Simulation summary

At the r²SCAN+U and HSE06 level, MnP2O7 (P-1) shows a highest polar longitudinal frequency of 1238 cm-1.